Computed values

Q: What does evGW0@r2SCAN give for a neutral Te vacancy in Ge2SeTe [R3m] (28-atom cell)?
A: The computed energy separation between the highest filled and lowest empty states is 0.046 eV.

Q: What does HSE06 hybrid DFT give for barium incorporated on the cesium sublattice in Cs2NiP2S6 [P2_1/c] (1 in 8)?
A: The computed energy separation between the highest filled and lowest empty states is 1.729 eV, the net spin magnetic moment per cell is 7 μ_B and the largest local spin magnetic moment μ_spin is 1.596 μ_B.

Q: What does HSE06 hybrid DFT give for rubidium incorporated on the barium sublattice (12-fold site) in Ba3SrNb2O9 [P-3m1] (1 in 9) (remark: doubtful: the k-mesh, or the interpolation on it, may be too coarse)?
A: The computed energy separation between the highest filled and lowest empty states is 0.035 eV.

Q: What does r2SCAN+SOC give for a neutral missing phosphorus atom (next to 4 In) in In4AlP2Sb3 [P1] (30-atom cell)?
A: The computed energy separation between the highest filled and lowest empty states is 0.000 eV.

Q: What does HSE06 hybrid DFT give for niobium incorporated on the titanium sublattice in Ti3InN [R-3m] (1 in 21)?
A: The computed energy separation between the highest filled and lowest empty states is 0.000 eV.

Task: estimate the DFT-LDA result for Sn3S3Se2Te [P1].
Answer: computed energy separation between the highest filled and lowest empty states 0.000 eV

Q: What does GGA-PBEsol give for InGa3As4 [Pm]?
A: The computed energy separation between the highest filled and lowest empty states is 0.000 eV.

Task: estimate the HSE06 hybrid DFT result for aluminum incorporated on the platinum sublattice in TiPtSi [Pnma] (1 in 8).
Answer: computed energy separation between the highest filled and lowest empty states 0.000 eV

Q: What does DFT-LDA give for bismuth incorporated on the antimony sublattice (site 6 of 6) in Sb6Se2Te7 [P1] (1 in 12)?
A: The computed energy separation between the highest filled and lowest empty states is 0.138 eV.

Task: estimate the BEEF-vdW result for lanthanum incorporated on the europium sublattice in europium hydride chloride [P4/nmm] (1 in 8).
Answer: computed energy separation between the highest filled and lowest empty states 0.000 eV

Q: What does HISS give for tungsten incorporated on the vanadium sublattice in mcbirneyite (copper(II) orthovanadate) (1 in 4)?
A: The computed energy separation between the highest filled and lowest empty states is 1.063 eV, the net spin magnetic moment per cell is 5 μ_B and the largest local spin magnetic moment μ_spin is 0.808 μ_B.

Task: estimate the HSE06 hybrid DFT result for magnesium incorporated on the thallium sublattice (site 1 of 2) in FrTl3I4 [Cmmm] (1 in 12).
Answer: computed energy separation between the highest filled and lowest empty states 0.000 eV

Task: estimate the DFT-LDA result for neutral indium on the gallium site (site 2 of 2) in In2Ga3AlAs6 [Pmm2] (48-atom cell).
Answer: computed energy separation between the highest filled and lowest empty states 0.022 eV

Q: What does GGA-PBEsol give for zinc incorporated on the gallium sublattice in RuGa2 [Fddd] (1 in 32)?
A: The computed energy separation between the highest filled and lowest empty states is 0.000 eV.

Task: estimate the r2SCAN meta-GGA result for MgYHgTl [F-43m].
Answer: computed energy separation between the highest filled and lowest empty states 0.000 eV

Q: What does GGA-PBEsol give for cobalt incorporated on the magnesium sublattice (6-fold site) in magnesium orthosilicate [Cmc2_1] (5% Co)?
A: The computed energy separation between the highest filled and lowest empty states is 0.358 eV.

Q: What does GGA-PBEsol give for neutral aluminum on the arsenic site (next to 3 Al and 1 In) in InAl3As3Sb [Amm2] (32-atom cell)?
A: The computed energy separation between the highest filled and lowest empty states is 0.000 eV.

Q: What does GGA-PBEsol give for a neutral F interstitial in AgF [P63/mmc] (36-atom cell)?
A: The computed energy separation between the highest filled and lowest empty states is 0.000 eV.

Task: estimate the r2SCAN+D4 result for a neutral missing arsenic atom (next to 3 B and 1 Ga) in GaBAs2 [P3m1] (36-atom cell).
Answer: computed energy separation between the highest filled and lowest empty states 0.000 eV

Task: estimate the r2SCAN meta-GGA result for silicon incorporated on the nitrogen sublattice (site 2 of 6) in In2GaAl3N6 [Pm] (16.7% Si).
Answer: computed energy separation between the highest filled and lowest empty states 0.000 eV

Q: What does GGA-PBEsol give for a neutral C interstitial in SnGe2C [P-6m2] (32-atom cell)?
A: The computed energy separation between the highest filled and lowest empty states is 0.000 eV.

Task: estimate the GGA-PBEsol result for cobalt incorporated on the copper sublattice in CaCuAs [P31m] (1 in 9).
Answer: computed energy separation between the highest filled and lowest empty states 0.000 eV

Task: estimate the HSE06+D3(BJ) result for bromine incorporated on the tellurium sublattice (next to 1 Pt and 2 Sn) in SnPtS2Te2 [Pm] (1 in 8).
Answer: computed energy separation between the highest filled and lowest empty states 0.000 eV and computed largest energy gap near the Fermi level 0.548 eV

Q: What does HSEsol give for a neutral missing cadmium atom in cadmium tin arsenide [P-4m2] (32-atom cell) (remark: doubtful)?
A: The computed energy separation between the highest filled and lowest empty states is 0.106 eV.

Task: estimate the HSE12 result for Fe substituting for Zr in La2Zr2O7 [Fd-3m] (1 in 8).
Answer: computed energy separation between the highest filled and lowest empty states 1.664 eV, net spin magnetic moment per cell 4 μ_B and largest local spin magnetic moment μ_spin 3.623 μ_B

Q: What does HSE06 hybrid DFT give for indium incorporated on the germanium sublattice in Ba2GeAs2 [P2_1/c] (1 in 8)?
A: The computed energy separation between the highest filled and lowest empty states is 0.432 eV, the net spin magnetic moment per cell is 1 μ_B and the largest local spin magnetic moment μ_spin is 0.095 μ_B.

Q: What does HSE06 hybrid DFT give for erbium incorporated on the indium sublattice in IGZO [R3m] (1 in 4)?
A: The computed energy separation between the highest filled and lowest empty states is 3.262 eV, the net spin magnetic moment per cell is 3 μ_B and the largest local spin magnetic moment μ_spin is 2.952 μ_B.

Task: estimate the GGA-PBEsol result for P substituting for B (6-fold site) in MgB4 [Pnma] (1 in 32).
Answer: computed energy separation between the highest filled and lowest empty states 0.000 eV

Q: What does rVV10 give for a neutral missing selenium atom (site 1 of 3) in HfSn2Se6 [P-3m1] (36-atom cell) (remark: doubtful: the moment doesn't fit the electron count, so bands are partly filled on this k-mesh)?
A: The computed energy separation between the highest filled and lowest empty states is 0.000 eV.

Task: estimate the rVV10 result for iron incorporated on the bismuth sublattice (3-fold site) in laitakarite (Bi4Se3) (25% Fe) (remark: doubtful: the moment doesn't fit the electron count, so bands are partly filled on this k-mesh).
Answer: computed energy separation between the highest filled and lowest empty states 0.000 eV

Q: What does r2SCAN meta-GGA give for phosphorus incorporated on the antimony sublattice (next to 4 Ga) in InGa4As2Sb3 [Cm] (1 in 9)?
A: The computed energy separation between the highest filled and lowest empty states is 0.120 eV.

Task: estimate the r2SCAN meta-GGA result for indium incorporated on the palladium sublattice in BaLa2PdO5 [P4/mbm] (1 in 4).
Answer: computed energy separation between the highest filled and lowest empty states 0.772 eV